[DFT (r2SCAN)] rhombohedral As3Li3Sc2 [R-3m]: formation energy from the elements = -1.17 eV/atom
[DFT (r2SCAN)] tetragonal CaOs2Si2 [I4/mmm]: formation energy from the elements = -0.59 eV/atom
[DFT (r2SCAN)] Li2IrSi3 [P63/mmc]: formation energy from the elements = -0.51 eV/atom
[r²SCAN+U+rVV10] tetragonal CsFeI4 [I41/a]: formation energy from the elements = -0.77 eV/atom
[DFT (r2SCAN)] tetragonal Mg4N5Re [I4]: formation energy from the elements = -0.78 eV/atom
[r²SCAN+rVV10] HgSe [I4/m]: formation energy from the elements = -0.15 eV/atom; vs experiment: HgSe (sphalerite, F-43m): formation enthalpy = -58.6 kJ/mol
[r²SCAN+rVV10] monoclinic AgSe2Tl3 [P21/c]: formation energy from the elements = -0.33 eV/atom
[r²SCAN+U] rhombohedral CaO3Ti [R-3]: formation energy from the elements = -3.41 eV/atom; vs experiment: CaO3Ti (Pnma): formation enthalpy = -1658.5 kJ/mol, or -3.4379 eV/atom (298 K)
[r²SCAN+rVV10] tetragonal ClCo2Na2S2 [I4/mmm]: formation energy from the elements = -1.02 eV/atom
[DFT (r2SCAN)] monoclinic BBeFO2 [P21]: formation energy from the elements = -2.92 eV/atom
[vdW-DF-cx] tetragonal LiO5Pb2Tc [I4mm]: formation energy from the elements = -1.41 eV/atom
[DFT (r2SCAN)] hexagonal Cu3KPt2 [P6/mmm]: formation energy from the elements = 0.02 eV/atom
[DFT (r2SCAN)] LiCr2F6 [C2/c]: formation energy from the elements = -3.00 eV/atom
[r²SCAN+U] orthorhombic Fe2O5Sr2 [Pmmm]: formation energy from the elements = -2.33 eV/atom; vs experiment: Fe2O5Sr2 (Ima2): formation enthalpy = -509.6 kcal/mol (298 K)
[DFT (PBE)] CaCo2P2 [I4/mmm]: formation energy from the elements = -0.87 eV/atom
[DFT (PBE)] Hf2CS MAX phase [P63/mmc]: formation energy from the elements = -1.32 eV/atom
[DFT (r2SCAN)] orthorhombic B4Mn4NiZn [Pmm2]: formation energy from the elements = -0.36 eV/atom
[DFT (r2SCAN)] MgCo6P4 [P-6m2]: formation energy from the elements = -0.54 eV/atom
[r²SCANh] trigonal BaBi2Ca2 [P-3m1]: formation energy from the elements = -1.19 eV/atom
[DFT (r2SCAN)] monoclinic Li3MnO5Rh [C2/m]: formation energy from the elements = -1.90 eV/atom
[DFT (PBE)] Sr2Pd2Al [Fdd2]: formation energy from the elements = -0.67 eV/atom
[HSEsol] vacancy-ordered double perovskite Br6Rb2Te [Fm-3m]: formation energy from the elements = -1.12 eV/atom
[DFT (r2SCAN)] spinel Cr2HgSe4: formation energy from the elements = -0.70 eV/atom
[DFT (r2SCAN)] Ba2Sr(O2)3 [P-62m]: formation energy from the elements = -2.00 eV/atom
[DFT (r2SCAN)] RuTeSe [P213]: formation energy from the elements = -0.45 eV/atom
[DFT (PBE)] cubic LaRhTe [F-43m]: formation energy from the elements = -1.12 eV/atom
[DFT (PBE)] orthorhombic AlO6PSi [I222]: formation energy from the elements = -2.62 eV/atom
[DFT (r2SCAN)] tetragonal SbScTh [I4/mmm]: formation energy from the elements = -0.82 eV/atom
[DFT (r2SCAN)] monoclinic CuF4H2 [P21/c]: formation energy from the elements = -1.70 eV/atom
[r²SCAN+rVV10] tetragonal FeO4SiSr [I-4]: formation energy from the elements = -2.67 eV/atom
[r²SCAN+U] tetragonal CuO5Sr2Ti [P4mm]: formation energy from the elements = -2.75 eV/atom
[r²SCAN+rVV10] triclinic BrCl [P-1]: formation energy from the elements = -0.05 eV/atom